Calculated properties

appearance of Cl⁺ from gaseous RuCl(CO)4 under electron impact (co-products: Ru(CO)4 + 2 e⁻) | ωB97M-V//ωB97X-D3(BJ) (remark: not checked against measurements) | 0 K thermochemical threshold energy 15.93 eV